With r²SCAN+SOC, we obtain for the (100) surface of VAu3 (P4/nmm) (7.8 Å film) a mean density of states in a window of roughly ±0.2 eV centred on EF of 0.555 states/eV per atom.